Computed values

[B3LYP-D4/C-PCM] Ga(OH)F(H2O)–NHGa(OH)2(H2O) + H2O (aqueous Ga–N cleavage, GaN cluster model), hydrolysis in pure water, 3 additional explicit water molecules (remark: this method missed its lab check; the metal has fewer neighbors than in many solids, so may react far more easily than its film; the metal may hold too few waters; ωB97M-V's barriers on metals are below measured ones; forms with a further bridge, which can be much lower, were left out): free energy rise between the two structures that determine the ωB97M-V barrier (25 °C) = 62.4 kJ/mol
[HSE06 on r2SCAN+rVV10 geometries] Ti-for-Ga substitution at the (21-30) 180° domain wall of wurtzite-structure GaN, IDB* domain wall, kink-to-kink distance 2½ cells, step carried by the kinks already present, charge state q = +1, planar defect density of 1 per 87 Å² of wall (remark: not checked against measurements; uncorrected for its images' field, which can attract the wall): activation energy for the domain wall to step through the defect (easier direction) = 0.888 eV, activation energy for the domain wall to step through the defect (harder direction) = 0.889 eV, overall energy barrier for the domain wall to pass the defect, easier direction = 1.317 eV, highest overall energy barrier for domain-wall motion past the defect in the harder direction = 1.318 eV
[r2SCAN on HSE06 geometries] θ-Al2O3 (space group C2/m), F on O's site next to Mg on Al's site, charge +1, spin 1/2, on the O site with 3 Al at a mean 1.83 Å and the Al site with 6 O at a mean 1.93 Å, about C1 symmetry, nucleus: Al with 6 O at 1.87 to 1.98 Å, 1.98 Å from the atom with the most spin (remark: HSE06, which gave the structure, may spread the hole too far; the isotropic part lacks core polarization): ²⁷Al isotropic hyperfine coupling constant = -13.3 MHz, ²⁷Al dipolar hyperfine coupling b (A∥ = a_iso + 2b) = 0.60 MHz
[HSE06-D3(BJ)//r2SCAN+rVV10 with a ωB97M-V cluster correction] mono-H diamond(100)-(2×1), one H per dimer atom, etch step Cl2(g) → 2 Cl (near the surface, with no covalent bond to it), with none of the surface's bonds parted (the first reaction of Cl2 near the C-C dimer bond of (*C)2(*CH)CH), 1.01 nm² supercell (remark: not checked against measurements): reactant adsorption energy before reaction (negative means binding) = -0.21 eV
[r2SCAN ΔSCF on r2SCAN+rVV10 geometries] bare Ta(110) slab, Si atom (bonded to N and 3 C) of intact adsorbed SiMe3(NMe2), surface concentration Γ = 0.81 nm⁻² (remark: not checked against measurements): core-level Si 2p3/2 binding-energy shift (relative to Si bonded to N and 3 C in gaseous SiMe3(NMe2), after adding the adsorbate-free surface's work function) = 0.40 eV, initial-state part of the Si 2p3/2 shift (relative to Si bonded to N and 3 C in gaseous SiMe3(NMe2), after adding the adsorbate-free surface's work function) = 2.29 eV, final-state (screening) part of the Si 2p3/2 shift (relative to Si bonded to N and 3 C in gaseous SiMe3(NMe2), after adding the adsorbate-free surface's work function) = -1.89 eV
[optB88-vdW//rev-vdW-DF2] CO-precovered (3.6 nm⁻²), Si-terminated CoSi2(111) with adsorbed SiHCl2, supercell area of 1.12 nm² (remark: the same calculation in rev-vdW-DF2 missed its lab check on clean surfaces): ΔE_form with HCl, SiH4 and H2 gases as the energy reference = -2.36 eV, ΔE_ads relative to the clean surface (positive = weaker adsorption) = 0.30 eV
[HSE06 on r2SCAN geometries] amorphous In-Ga oxide (In:Ga = 1:2), In atom (bonded to 6 O at 2.10 to 2.48 Å), defect-free, quenched sample 7 (remark: such values missed their lab check, which had only other elements; a learned potential made the glass): C_Q (e²qQ/h) of ¹¹⁵In = 357 MHz
[RPBE//rev-vdW-DF2] C2H5 surface species on C54-TiSi2(131) with Si and Ti in the outermost layer (axis lengths a < b < c) (remark: the same calculation in rev-vdW-DF2 missed its lab check): reaction energy of formation from gaseous CH4 and gaseous H2 = 1.40 eV
[PBE0-D3(BJ) on r2SCAN+rVV10 geometries] organosilicate glass (SiCOH) with CH3/Si = 1 (Si22C22O33H66 model), reaction Si-CH3 + HBr → Si-Br + CH4 of one molecule with one Si-CH3 bond, representative scissile bond of 1.84 Å, attacked Si center bearing 3 O and 1 C, departing C bearing 3 H and 1 Si, angled 109°, 112° and 112° from that bond (remark: not checked against measurements; the glass is a bond-switching model): pre-reaction complex (PRC) formation energy from the free gas molecule and the empty glass host = -0.51 eV
[harmonic transition-state theory on r2SCAN+rVV10//rev-vdW-DF2] reaction AlH(CH3)2* → AlH(CH3)* + CH3* on Al-terminated γ-TiAl(110) precovered with 8.8 Cl per nm², supercell area of 1.37 nm² (remark: the same calculation in rev-vdW-DF2 missed its lab check on clean surfaces' barriers; the surface itself rearranges; the layer rearranges into a lower form than its reference; it may split as it lands; the layer has a lower arrangement that the search missed; counts from the reactant's rearranged layer; the top may be too high, as its layer is in a higher form than the reactant's; the search may have missed a lower arrangement of the layer; may include a further rebuilding of the surface; the layer is metastable; the slab's lower magnetic state isn't used): log₁₀ of the forward rate constant kf (s⁻¹) at 200 °C = 7.7, log₁₀ of the forward rate constant kf (s⁻¹) at 300 °C = 8.3, log₁₀ of the forward rate constant kf (s⁻¹) at 400 °C = 8.8
[RPBE//r2SCAN+rVV10] OH-terminated amorphous SiO2 (4.1 OH nm⁻²), reaction (O)2GaMe* + H2O → (O)2Ga(OH)* + CH4 (co-reactant's ligand exchange; following O-H* + GaMe3 → O-GaMe2* + CH4 and then O-H* + O-GaMe2* → (O)2GaMe* + CH4; the grafted Ga is bonded to two O of the surface), cell area 1.45 nm² (remark: not checked against measurements; one patch of a glass that a learned potential made): E_ads before reaction (negative = bound) = -0.72 eV, net energy change from isolated reactants to isolated products = -0.35 eV, reaction energy from isolated reactants to adsorbed products (before desorption) = -0.33 eV, ΔE_des (gaseous product) = -0.02 eV
[optB88-vdW//rev-vdW-DF2] the reaction Al(C2H5)2(Cp)* → Al(C2H5)2* + (Cp)* on Al-terminated Ni2Al3(10-11) (remark: the same calculation in rev-vdW-DF2 missed its lab check; an adsorbate's ring lies on the surface, and has nearly left its metal; the barrier may be too low, as DFT didn't follow the whole path): energy barrier for the surface reaction from the adsorbed initial state = 0.33 eV
[a collision-limit estimate on r2SCAN-D4//PBE0-D3(BJ)] gas-phase reaction Ru(C2Me2)(CO)4 → Ru(CO)4 + butyne, C2Me2: 2-butyne, butyne: 2-butyne (remark: not checked against measurements): log10 of the upper limit to the high-pressure-limit rate constant (s⁻¹) at 200 °C = 7.1, log10 of the upper limit to the high-pressure-limit rate constant (s⁻¹) at 300 °C = 9.2, log10 of the upper limit to the high-pressure-limit rate constant (s⁻¹) at 400 °C = 10.6
[RPBE + harmonic transition-state theory on rescaled r2SCAN geometries and vibrations] cobalt monosilicide (space group P213), diffusion of interstitial He (remark: not checked against measurements; most of the impurity would be trapped at vacancies, so a measured diffusivity would be lower): log₁₀[D(100 °C)/(m² s⁻¹)] = -9.9, log₁₀[D(400 °C)/(m² s⁻¹)] = -8.7, log₁₀[D(800 °C)/(m² s⁻¹)] = -8.2, diffusion activation energy Q (from the slope of the Arrhenius plot at 400 °C) = 0.20 eV, log10 D0 (D0 in m²/s, T = 400 °C) = -7.2
[r2SCAN-D4/SMD//B3LYP-D4 with 12 explicit outer waters] aqueous-phase conversion of [Fe(H2O)6]³⁺ to [Fe(C4H2O4)(H2O)4]⁺ by uptake of C4H2O4²⁻ and loss of 2 H2O, ligand, in any protonation state: maleate (remark: the same calculation in ωB97M-V/SMD missed its lab check; the method's mean absolute error on like measurements is 2.9 log units): decadic logarithm of the complexation constant at 25 °C = 9.2
[LDA on r2SCAN+rVV10 geometries] a free-standing (001) film of 6 cation layers cut from monoclinic (P21/c) ZrO2, 2×1 cell, bare, doped with 2 Nd for Zr and 1 O vacancy per 54 Å² cell, dopants in the second cation layer (remark: not checked against measurements; includes a lasting rearrangement of the host): neodymium dissolution energy (hexagonal Nd2O3 in, monoclinic ZrO2 out) = -0.298 eV per Nd, change in vacuum-level offset upon doping (face nearer the dopants minus far face) = -0.46 eV
[DD-PBE0 on HSE06 geometries] beta-Si3N4 (space group P63/m), Ag on Si's site, charge -2, spin 1/2, about Cs symmetry, nucleus: N with 3 Si at 1.72 to 1.75 Å, 4.58 Å from the atom with the most spin: ¹⁴N isotropic hyperfine coupling constant = 5.72 MHz, nitrogen-14 anisotropic hyperfine parameter (A∥ − a)/2 = 1.57 MHz, ¹⁴N nuclear quadrupole coupling constant = -2.25 MHz, integrated spin magnetization in the atom's Voronoi volume = 0.028 electrons
[LAK on r2SCAN geometries] amorphous In-Zn oxide (In:Zn = 1:5), O atom (bonded to 1 In and 2 Zn; 2.91 Å from the defect) at two interstitial H from a split H2 (charge 0; as one H on metal and a hydroxyl; the metals nearest to either H are Zn at 1.6 Å, Zn at 2.4 Å, Zn at 2.5 Å, In at 2.6 Å and In at 2.7 Å) (remark: such values missed their lab check; a learned potential made the glass; includes a lasting rearrangement of the glass): ¹⁷O NMR quadrupolar coupling parameter C_Q = 4.44 MHz
[PBE0-D3(BJ)//ωB97X-D3(BJ)] the gas-phase protolysis SnCl4 + HBr → SnBrCl3 + HCl: enthalpy of reaction at 298 K = -15.6 kJ/mol
[HSE06 + a hydrogenic model with r2SCAN's band mass] rock-salt PbSe (space group Fm-3m), B on Pb's site (remark: spin-orbit coupling matters here, and is left out; this method missed its lab check): E(+/0) - E_VBM = 0.72 eV, E_CBM - E(+/0) = 0.00 eV
[transition-state theory on PBEsol with r2SCAN+rVV10's prefactor] a single Fe adatom at a close-packed step of Ir(100) (remark: the same calculation in r2SCAN+rVV10 missed its lab check on barriers): intralayer hop rate per path on the terrace, 25 °C = 1.6e-05 s⁻¹, intralayer hop rate per path on the terrace, 100 °C = 0.052 s⁻¹, intralayer hop rate per path on the terrace, 250 °C = 510 s⁻¹, intralayer hop rate per path on the terrace, 400 °C = 83000 s⁻¹
[r2SCAN] molybdenum monophosphide (space group P-6m2), diffusion of interstitial Be: Bader charge of Be in the lowest-energy configuration = 1.47 e, magnetic moment of the beryllium atom in the minimum-energy configuration = 0 Bohr magnetons, ΔV_rel (ground state) = 6.2 Å³, minimum Be-P distance in the ground state = 2.02 angstrom, minimum Be-Mo distance in the ground state = 2.46 angstrom
[DD-r2SCAN] hafnium zirconate (space group Pc), substitutional Ge on the Hf site, total magnetic moment 0 μB for q = 0 and 1 μB for q = -1 (remark: one charge is never the lowest (negative U); one vibration describes it poorly; the host also self-traps holes; such values missed their lab check): full width at half maximum of the emission band at 0 K for hole capture at charge -1 = 0.48 eV
[harmonic transition-state theory on RPBE//rev-vdW-DF2] reaction SiH4* → SiH3* + H* on Ru/Si-terminated CsCl-type RuSi(110) precovered with 8.2 Cl per nm², supercell area of 0.97 nm² (remark: the layer has a lower arrangement that the search missed; the surface itself rearranges; the layer rearranges into a higher form than its reference, and a lower one may exist; the search may have missed a lower arrangement of the layer; any barrier to entering the layer is left out): log10 of the reactive uptake coefficient at 300 °C, excluding site blocking by the layer = -10.1
[ωB97M-V/SMD//B3LYP-D4] Si–H bond-breaking reaction of the model silicon cluster Si(SiH3)3-H with HF2⁻ in water, 1 additional explicit water molecule(s), etchant 1 mol/L, associative pathway (remark: this method missed its lab check; with so few waters the separated reactants lie too high, so the etchant seems too reactive): G_rel of the reactant complex (RC) at 25 °C, with the infinitely separated reactants set to zero = 32.1 kJ/mol, Gibbs free energy of the first transition state (Si-F bond formation) relative to the separated reactants at 25 °C = 68.2 kJ/mol, Gibbs free energy change for forming the intermediate adduct from the separated reactants at 25 °C = 63.1 kJ/mol, relative Gibbs energy of the post-reaction complex (25 °C, separated reactants as zero) = -37.6 kJ/mol
[rev-vdW-DF2] CH3CH(CH3)OH adsorbed on Ru(0001) precovered with 2.9 PF3 per nm², 1.02 nm² cell: shortest O-Ru distance (adsorbate O, surface Ru) = 2.23 angstrom, intramolecular C–C bond length of the adsorbed species = 1.51 angstrom, r(C–O) within the adsorbate = 1.48 angstrom
[r2SCAN] zincblende gallium monoarsenide, Ni in an interstitial position, charge state 0 (remark: such values missed their lab check; one k-point can split like atoms by about 0.3 eV): initial-state As 3d core-level binding-energy shift relative to the perfect crystal, averaged over 3 atoms 2.4 Å from the defect center = 0.01 eV, As 3d EB(defective) − EB(pristine) in the initial-state picture for an atom 3.6 Å from the defect centre = 0.01 eV, initial-state As 3d core-level binding-energy shift relative to the perfect crystal, averaged over 3 atoms 3.8 Å from the defect center = -0.02 eV, As 3d EB(defective) − EB(pristine) in the initial-state picture for an atom 4.6 Å from the defect centre = 0.04 eV
[rev-vdW-DF2//r2SCAN+rVV10] otherwise H-saturated Si(001)(2×1), reaction Al(CH3)3(g) → Al(CH3)2* + CH3* (dissociative adsorption) at neighbouring atoms of two dimers in one row (bare Si and bare Si), 2.36 nm² supercell (remark: not checked against measurements): product energy referenced to the separated reactants = -2.71 eV
[HSE06] wurtzite GaN (space group P63mc), In on Ga's site next to Mn on Ga's site, charge -1, spin 5/2, about Cs symmetry, nucleus: Ga with 4 N at 1.90 to 1.96 Å, 3.16 Å from the atom with the most spin, mean of 2 alike (remark: the isotropic part lacks core polarization): ⁶⁹Ga isotropic hyperfine coupling = 7.99 MHz, ⁶⁹Ga anisotropic hyperfine parameter b (A∥ = a + 2b) = 0.56 MHz
[r2SCAN-D4//ωB97X-D3(BJ)] gas-phase dissociative electron attachment e⁻ + Sc(iPr)Cl2 → Sc(iPr)Cl⁻ (rearranged) + Cl (remark: not checked against measurements): minimum energy thermochemically required for the reaction at 0 K = 4.53 eV
[r2SCAN on r2SCAN+rVV10 geometries] clean Si0.5Ge0.5(100)-p(2×2) with buckled dimers, C atom (bonded to H, 2 C and Ru; one of 8 alike) of intact adsorbed RuCp2, surface concentration Γ = 0.82 nm⁻² (remark: one random arrangement of the alloy; partly dissociated, with a bond stretched by over 18%): C Bader charge (ground state) = -0.10 e, range of initial-state C 1s core-level shifts among like atoms (max − min) = 0.50 eV
[ωB97M-V/SMD//B3LYP-D4] Si–O bond cleavage in the low-k organosilicate cluster model Si(OSiH3)(CH3)2–OSiH3 by OH⁻ with N(CH3)4⁺ in aqueous solution, 3 additional explicit water molecules, 1 M preassociated etchant, associative pathway (remark: this method missed its lab check): reactant complex (RC) electronic energy relative to infinitely separated reactants = -39.0 kJ/mol, electronic energy of the first saddle point (Si–O bond formation) measured from the separated reactants = -15.9 kJ/mol, relative electronic energy of the adduct intermediate (separated reactants set to zero) = -43.8 kJ/mol, electronic energy of the second transition state (Si–O bond breaking) with respect to the isolated reactants = -30.7 kJ/mol, electronic energy of the post-reaction complex with respect to the separated reactants = -74.5 kJ/mol